DFT results

amorphous oxide with a metal composition of In:Ga:Zn = 2:3:1, O atom (neighbours In at 2.05 Å (which has 5 O), In at 2.16 Å (5 O), In at 2.17 Å (6 O)), defect-free, quenched sample 8, 1 eV broadening, energy scale calibrated to ZnO's measured peak by LAK with a full core hole on r²SCAN geometries (remark: such values missed their lab check; a learned potential made the glass) → onset of the O K-edge absorption (where the cross-section reaches 0.25 Mb) 531.10 eV, centroid of the O K-edge absorption (over 528 to 548 eV) 537.79 eV, peak energy of the O K-edge absorption (1st of 3 peaks) 532.7 eV, peak energy of the O K-edge absorption (2nd of 3 peaks) 537.1 eV, peak energy of the O K-edge absorption (3rd of 3 peaks) 538.4 eV
pristine (101) facet of anatase TiO$_{2}$, O atom (bonded to H and C, and to Ti of the surface) of intact adsorbed EtOH, coverage 0.86 per nm² by r²SCAN ΔSCF on r²SCAN+rVV10 geometries → core-level O 1s binding energy (from the vacuum level of the adsorbate-free surface, calibrated to one measured line) 538.86 eV, core-level O 1s binding-energy shift (relative to the substrate's own line) 3.27 eV, initial-state part of the O 1s shift (relative to the substrate's own line) 1.24 eV, final-state (screening) part of the O 1s shift (relative to the substrate's own line) 2.03 eV
F substituting for O at the 180° domain wall on (21-30) in wurtzite ZnO, an IDB* with a kink every 2½ cells, whose step moves those kinks, charge +1, one defect per 89 Å² of wall by r²SCAN on r²SCAN+rVV10 geometries (remark: not checked against measurements; uncorrected for its images' field, which can attract the wall) → barrier for the wall to step through the defect (easier direction) 0.326 eV, barrier for the wall to step through the defect (harder direction) 0.328 eV, highest overall climb for the wall to pass the defect (easier direction) 0.638 eV, highest overall climb for the wall to pass the defect (harder direction) 0.684 eV
zero-bias junction of w-GaN(0001) with V-terminated VN(111) on both sides, 8 cation planes thick, rock-salt VN strained to fit the film, single domain by PBEsol on r²SCAN+rVV10 geometries (remark: not checked against measurements; an interface reacted; carriers spilled into the film in r2SCAN+rVV10, so barriers and fields reflect a pinned band edge, not the interface) → out-of-plane electric field in the film (negative if it opposes the polarization) 11.0 MV/cm
reaction Si2H6* → 2 SiH3* on Ni/Si-terminated NiSi(111) precovered with 1.3 iPr-amd per nm², 1.54 nm² cell, iPr-amd: N,N'-diisopropylacetamidinate by optB88-vdW//rev-vdW-DF2 (remark: not checked against measurements; an adsorbed state may be short-lived) → reaction energy (each species adsorbed separately) -1.14 eV
H_i near the a-La$_{2}$O$_{3}$/a-HfO$_{2}$ interface, 3.8 Å into the amorphous HfO2 from interface 1, bonded to 1 O at charge +1, bonded to 2 Hf + 2 La at charge -1 by TASK (remark: one site in one model; its depth differs with its charge; the same calculation in HSE06 missed its lab check) → effective correlation energy U (charge 0) -4.28 eV
short-circuited Pt(111)/wurtzite AlN(0001)/Pt(111) capacitor, 8 cation planes thick, fcc Pt strained to fit the film, abrupt single-domain model, with 1 N added for each outermost cation at its top interface, polarized away from the top interface by HSE06 band edges on the r²SCAN+rVV10 line-up (remark: this method missed its lab check; an electrode reconstructed) → electron barrier (interface that the polarization points away from) 4.13 eV, electron barrier (interface that the polarization points toward) 3.62 eV, hole barrier (interface that the polarization points away from) 1.52 eV, hole barrier (interface that the polarization points toward) 2.03 eV
gas-phase oxidative addition CuCp + H2O → CuHCp(OH) by PBE0-D3(BJ)//ωB97X-D3(BJ) (remark: the same calculation in ωB97M-V missed its lab check on transition metals' reaction enthalpies) → reaction enthalpy at 298 K 58.8 kJ/mol
4H-carborundum, Ga-on-Si substitution next to a C-on-Si antisite (GaSi–CSi), 4H polytype, charge 0, spin 1/2, on the hexagonal site of Si and the quasi-cubic site of Si, about Cs symmetry, nucleus: C with 1 C at 1.59 Å, 2 Si at 1.93 Å and 1 Ga at 2.20 Å, with the most spin by PBEsol on HSE06 geometries → isotropic ¹³C hyperfine coupling a 24.8 MHz, axial ¹³C hyperfine coupling b (A∥ = a + 2b) 24.8 MHz, net spin on the atom (in its Voronoi cell) 0.261 electrons
wolfram [Pm-3n], B interstitial defect (B$_\text{i}$), most stable site, B next to 7 W by DFT (r2SCAN) → vibrational energy ħω of B in the fixed host (lowest of three modes) 47 meV, vibrational energy ħω of B in the fixed host (middle of three modes) 71 meV, vibrational energy ħω of B in the fixed host (highest of three modes) 126 meV
Al$_{2}$O$_{3}$ on gallium-terminated (001) GaAs, O atom (bonded to 2 Al at 1.82 to 1.91 Å and 1 Ga at 1.95 Å; 3.6 Å from the defect's centre; 1.2 Å into the amorphous Al2O3 from the interface) at a Ga dangling bond (backed by two As and one O) with added Cl (charge 0; 0.2 Å into the GaAs from the interface) in a stack by HSE06 ΔSCF (remark: atoms' shifts narrowly missed their lab check; one small model of the interface) → core-level O 1s binding-energy shift (relative to the mean line inside the amorphous Al2O3 without the defect) -0.67 eV
N$_{2}$ adsorbate on a clean In$_{0.5}$Ga$_{0.5}$As(110) substrate, coverage 0.69 per nm², intact by HSE06-D3//r²SCAN+rVV10 (remark: the same calculation in r2SCAN+rVV10 missed its lab check; the alloy is an ordered stand-in) → adsorption energy (negative if bound) -0.22 eV
(111) surface of germanium with every outermost atom terminated by a single hydrogen atom, etch step (*Ge)SiBr3 + HF(g) + H2O(g) → *GeH + H2O(g) + SiBr3F(g) (HF breaking the last Si-Ge back bond, with H2O as the proton's relay), 1.25 nm² cell by RPBE//r²SCAN+rVV10 (remark: r2SCAN+rVV10 missed its lab check on barriers; a higher saddle may lie on the way; the saddle covers only a later part of the step) → activation barrier (from the adsorbed state) 1.67 eV, transition-state energy (relative to the separated reactants) 1.41 eV
bare tetragonal SrTiO3(001), TiO2-ended, ordered monolayer of the sulfonic acid C6H6O3S (R-SO3H → RSO3* + H*, R = phenyl, H* on a surface anion), 3.3 molecules per nm², 1 per cell by optB88-vdW on rev-vdW-DF2 geometries (remark: this kind of calculation missed its lab check; such changes were mostly too negative) → change in work function on coating (the step in the vacuum level, with no band bending) -1.07 eV
zinc-blende ZnS [F-43m], Na on Zn's site next to a vacancy of Zn, in its lowest form at each charge by DD-r²SCAN (remark: the pair may not be bound; not checked against measurements) → lowest principal value of the elastic dipole (positive if it expands the crystal) (charge -3, Fermi level at the valence band top) 1.6 eV, middle principal value of the elastic dipole (positive if it expands the crystal) (charge -3, Fermi level at the valence band top) 2.7 eV, highest principal value of the elastic dipole (positive if it expands the crystal) (charge -3, Fermi level at the valence band top) 3.5 eV
α-quartz silicon(IV) oxide [P3$_{2}$21], Na interstitial defect next to a C-on-O substitution (Na$_\text{i}$–C$_\text{O}$), charge 0, spin 1/2, about C1 symmetry, nucleus: Na with 4 O at 2.07 to 2.34 Å, part of the defect, 4.84 Å from the atom with the most spin by hybrid DFT (HSE06) (remark: the isotropic part lacks core polarization) → isotropic ²³Na hyperfine coupling a -0.16 MHz, axial ²³Na hyperfine coupling b (A∥ = a + 2b) 0.16 MHz
sapphire (aluminum(III) oxide), Os-on-Al substitution (OsAl), charge 0, spin 1/2, about C3 symmetry, nucleus: Al with 6 O at 1.85 to 1.99 Å, 3.55 Å from the atom with the most spin, mean of 3 alike by r²SCAN on HSE06 geometries → quadrupole coupling eQVzz/h of ²⁷Al -3.47 MHz, net spin on the atom (in its Voronoi cell) 0.002 electrons
Al(CH$_{3}$)$_{2}$Cl + CH$_{3}$CH$_{2}$OH → Al(CH$_{3}$CH$_{2}$O)(CH$_{3}$)$_{2}$ + HCl (gas-phase protonolysis) by r²SCAN-D4//ωB97X-D3(BJ) → reaction enthalpy at 298 K 28.1 kJ/mol
amorphous InGaZnO$_{4}$ quenched at 3 K/ps, O atom (neighbours Ga at 1.86 Å (which has 5 O), In at 2.10 Å (5 O), In at 2.10 Å (5 O); 2.57 Å from the defect) at an O vacancy (charge 0; the missing O was bonded to 3 In and 1 Zn; nearest metals In at 1.4 Å, In at 2.0 Å, In at 2.7 Å, Zn at 2.7 Å and Ga at 3.1 Å) by r²SCAN with a full core hole (remark: such values missed their lab check; a learned potential made the glass; it may ionize in a larger cell) → shift of the onset of the O K-edge absorption (relative to the same atom without the defect) -0.32 eV, shift of the centroid of the O K-edge absorption (relative to the same atom without the defect) -0.09 eV
three-coordinated Si defect (2 × Si, 1 × O neighbors) near the interface of Si(001) with HfSiO$_{4}$, 0.7 Å into the Si from interface 1, the upper (001) face of Si against HfSiO4, total charge 0, reaction: Si• + HF → Si-F + H by r²SCAN+rVV10 (remark: one path at one site in one model; the released atom ends up bonded, not free; not checked against measurements) → energy of the initial state relative to the neutral dangling bond alone and HF in the gas -0.49 eV, energy of the transition state relative to the neutral dangling bond alone and HF in the gas 0.48 eV, energy of the final state relative to the neutral dangling bond alone and HF in the gas -1.34 eV
zinc-blende GaAs [F-43m], Be on Ga's site next to a vacancy of As, net spin 0 μB at charge 0 and 1 μB at charge -1, in a metastable form at charge 0 by DD-r²SCAN (remark: one charge is never the lowest (negative U)) → transition level above valence band (0/-1) 1.06 eV, transition level below conduction band (0/-1) 0.29 eV
reaction Ir(EtCp)(cod)* → Ir(EtCp)* + cod* on Ir(211) precovered with 7.7 NH per nm², 1.82 nm² cell, cod: 1,5-cyclooctadiene by optB88-vdW//rev-vdW-DF2 (remark: the same calculation in rev-vdW-DF2 missed its lab check on clean surfaces' barriers; the path may rise further; only an estimate, as no saddle converged) → energy of the transition state relative to the gas-phase reactant 0.91 eV
zinc monoxide, Pt-on-Zn substitution (PtZn), net spin 1 μB at charge +1 and 0 μB at charge 0 by hybrid DFT (HSE06) (remark: the spin is unsure; from an extrapolated curve; such barriers missed their lab check, and real ones can be far lower) → classical capture barrier from the configuration-coordinate curves (hole capture at charge 0) 0.16 eV
amorphous HfO$_{2}$ sandwiched between TiN(001) electrodes, O atom (bonded to 2 Hf at 1.90 to 1.97 Å with an angle of 132°; 2.3 Å from the defect's centre; 2.3 Å into the amorphous HfO2 from the electrode's outer plane) at a Ti vacancy (in the electrode's outer plane) in a stack by r²SCAN ΔSCF (remark: atoms' shifts narrowly missed their lab check; one small model of the interface; the stack has a lower, rebuilt form; the oxide's binding energies are probably too high) → core-level O 1s binding energy (from the Fermi level, calibrated to one measured line) 530.06 eV